Calculated properties

Formula  System  Theory  Remark  Arrhenius activation energy of the gaseous product's desorption step, 250 °C [eV]  Common logarithm of k_des in s⁻¹ for the volatile product at 250 °C
amorphous SiO2 film surface with an areal OH density of 4.1/nm²  reaction O-H* + Ru(EtCp)2 → O-Ru(EtCp)* + EtCpH (Ru(EtCp)2 = bis(ethylcyclopentadienyl)ruthenium) at a full inhibitor layer of butyl(dimethylamino)dimethylsilane (bound by SiMe2(nBu)(NMe2) + H* → SiC6H15* + C2H7N; 2.1 per nm²), A = 1.45 nm², P = 10 Pa  transition-state theory on rev-vdW-DF2//r2SCAN+rVV10  not checked against measurements; one patch of a glass that a learned potential made; the separated products may be too high; the slab has a lower form; with estimated vibrations  0.70  11.0